Q: What does DFT-r2SCAN give for neutral V$_{\mathrm{Ni}}$ (site 1 of 2) in tetragonal Al$_{6}$Ni$_{3}$Co$_{2}$Rh (space group P4/mmm, no. 123) (supercell size: 48 atoms, reference: pure elements)?
A: The formation energy is 1.28 eV.

Task: estimate the DFT-r2SCAN result for neutral V$_{\mathrm{Sn}}$ (next to 5 Sb and 1 Te) in orthorhombic Sn$_{4}$Sb$_{3}$Te (space group Cmmm, no. 65) (32 atoms/cell).
Answer: mean outward shift of the defect site's first shell of neighbours 0.019 Å and largest shift of a host atom 0.256 Å

Q: What does DFT-HSE06 give for the monoclinic OsLi$_{3}$O$_{4}$(010) surface (space group C2/m, no. 12) (slab thickness = 4.3 Å) (remark: not the ground state)?
A: The density of states within about 0.2 eV of the Fermi level is 0.189 states/eV per atom, the spin polarisation near the Fermi level is 100 % and the largest spin moment on one atom is 1.120 μB.

Q: What does DFT-PBEsol give for the (11-20) surface of MgZr2N (space group R3m) (6.5 Å film)?
A: The work function is 3.08 eV.

Task: estimate the DFT-r2SCAN result for neutral Pt$_{\mathrm{i}}$ in trigonal Sn$_{2}$PtSc$_{6}$ (space group P31m, no. 157) (27 atoms/cell).
Answer: largest shift of a host atom 0.700 Å

Q: What does PET-OMAD-S (machine-learned potential) give for Ag2MgSiTe4 (space group No. 121)?
A: The lowest optical phonon at the zone centre (negative if imaginary) is 33.78 cm⁻¹.

Q: What does PBEsol+DMFT give for tetragonal Co$_{2}$HfBSi (space group I4mm, no. 107)?
A: The largest lasting moment of a d shell in the paramagnet is 0.112 μB, the largest instantaneous moment of a d shell is 1.389 μB and the mass enhancement of the quasiparticles is 1.196.

Task: estimate the optB88-vdW result for tetragonal In$_{2}$AlMnBa (space group P4/mmm, no. 123).
Answer: density of states within about 0.4 eV of the Fermi level 0.532 states/eV per atom

Task: estimate the r2SCAN+SOC result for hexagonal Sn$_{2}$Al$_{3}$RuY$_{3}$ (space group P-62m, no. 189).
Answer: density of states within about 0.2 eV of the Fermi level 0.284 states/eV per atom

Q: What does DFT-r2SCAN give for Pb substituting for Ag in L12 Pt3Ag (space group Pm-3m) (25% Pb)?
A: The lattice constant a is 4.005 Å, the mean distance from the doped site to its 12 nearest neighbours is 2.852 Å and the change in volume per atom is 2.449 %.

Task: estimate the DFT-HSE06 result for orthorhombic VMoSe$_{4}$ (space group Pmma, no. 51).
Answer: largest spin moment on one atom 1.402 μB

Task: estimate the DFT-PBEsol result for the monoclinic AlSc$_{4}$YN$_{6}$(100) surface (space group C2/m, no. 12) (slab thickness = 4.7 Å) (remark: doubtful: the cell's symmetry or starting geometry may have kept it from a lower structure).
Answer: surface energy 3.13 J/m²

Q: What does DFT-PBEsol give for neutral V$_{\mathrm{Zr}}$ (4-fold site) in tetragonal Zr$_{3}$Ge$_{2}$ (space group P4/mbm, no. 127) (30 atoms/cell)?
A: The density of states within about 0.4 eV of the Fermi level is 0.663 states/eV per atom.

Q: What does AM05 give for rhombohedral ZnPdLa$_{2}$O$_{6}$ (space group R-3, no. 148)?
A: The theoretical widest gap near the Fermi level is 1.394 eV and the theoretical gap between filled and empty levels is 1.394 eV.

Q: What does DFT-PBEsol give for the hexagonal Hf$_{2}$CSb(11-20) surface (space group P6$_{3}$/mmc, no. 194) (slab thickness = 6.8 Å)?
A: The work function is 3.95 eV.

Q: What does DFT-r2SCAN give for neutral Pd$_{\mathrm{Nb}}$ in tetragonal ZnPd$_{9}$Nb$_{2}$ (space group P4/mmm, no. 123) (supercell size: 24 atoms, reference: pure elements)?
A: The formation energy is 1.49 eV.

Q: What does DFT (LDA) give for BaRh4Sn6 (space group I-42m) (remark: doubtful: it includes the strain energy of another functional's geometry)?
A: The formation energy is -0.60 eV per atom.

Task: estimate the SOGGA result for the orthorhombic CuRhCa$_{3}$(100) surface (space group Pmmn, no. 59) (slab thickness = 12.6 Å) (remark: doubtful: it includes the strain energy of another functional's geometry).
Answer: surface energy 0.94 J/m²

Q: What does DFT-PBEsol give for tetragonal Cu$_{4}$YLaO$_{8}$ (space group I-4, no. 82)?
A: The net magnetic moment is 0.12 μB per atom.

Task: estimate the DFT-HSE06 result for the tetragonal Cu$_{2}$Pt$_{2}$Y(100) surface (space group I4/mmm, no. 139) (slab thickness = 7.5 Å).
Answer: work function 3.95 eV

Task: estimate the DFT-PBEsol result for a (10-10) surface slab of Al$_{3}$NiSc$_{3}$Si$_{2}$ (film thickness ~11 Å, plane indexed on the ordered lattice, Ti replacing the outermost Sc atoms).
Answer: work function 3.94 eV

Q: What does DFT-r2SCAN give for the (10-11) surface of Ti3Al (space group P63/mmc) (10.1 Å film)?
A: The mean distance to the nearest neighbour is 2.753 Å, the distance between the film's outermost nuclei is 9.435 Å and the shortest distance between two atoms is 2.700 Å.

Q: What does DD-r2SCANH give for K$_{\mathrm{Sr}}$ (8-fold site) in triclinic Sr$_{2}$B$_{2}$S$_{5}$ (space group P1, no. 1) (1 out of 8)?
A: The theoretical widest gap near the Fermi level is 2.440 eV, the theoretical gap between filled and empty levels is 2.097 eV, the net spin moment of the cell is 1 μB and the largest spin moment on one atom is 0.361 μB.

Q: What does optPBE-vdW give for RuFeCoGa (space group F-43m)?
A: The density of states within about 0.4 eV of the Fermi level is 0.824 states/eV per atom, the spin polarisation near the Fermi level is 18.54 %, the shear modulus (Hill average) is 76.88 GPa, the Young's modulus (Hill average) is 203.5 GPa, the elastic constant C11 is 250.9 GPa and the elastic constant C12 is 162.9 GPa.

Task: estimate the r2SCAN+D3(BJ) result for a 2D form of monoclinic BiSb$_{3}$Se$_{4}$Te$_{2}$ (space group Cm, no. 8) (number of layers: 3).
Answer: cleavage energy 0.31 J/m²

Task: estimate the DFT-HSE06 result for the trigonal GaBN$_{2}$(11-20) surface (space group P3m1, no. 156) (slab thickness = 5.7 Å).
Answer: ionization potential 5.86 eV

Task: estimate the DFT-PBEsol result for In$_{\mathrm{Sn}}$ in tetragonal SnAuNi$_{2}$ (space group I4/mmm, no. 139) (1 out of 8).
Answer: substitution energy -0.06 eV

Q: What does PET-MAD-S 1.6 (machine-learned potential) give for S$_{\mathrm{Se}}$ (site 2 of 2) in monoclinic ordered PbSe$_{0.5}$Te$_{0.5}$ (space group P2/m, no. 10) (1 out of 6)?
A: The substitution energy is 0.09 eV.

Task: estimate the SG4 result for cubic Ga$_{4}$Cr (space group Im-3m, no. 229).
Answer: density of states within about 0.4 eV of the Fermi level 0.264 states/eV per atom

Q: What does DFT-r2SCAN give for neutral V$_{\mathrm{Sn}}$ (site 1 of 3) in triclinic Sn$_{5}$TeSe$_{5}$ (space group P-1, no. 2) (supercell size: 33 atoms, reference: pure elements)?
A: The formation energy is 0.34 eV.

Q: What does SCAN+rVV10 give for the tetragonal MnKCl$_{3}$(101) surface (space group P4/mbm, no. 127) (slab thickness = 8.1 Å) (remark: not the ground state)?
A: The electron affinity is 3.36 eV.

Q: What does DFT (LDA) give for Te$_{\mathrm{I}}$ in hexagonal TlBr$_{2}$I (space group P6$_{3}$/mmc, no. 194) (1 out of 8)?
A: The net spin moment of the cell is 1 μB and the largest spin moment on one atom is 0.458 μB.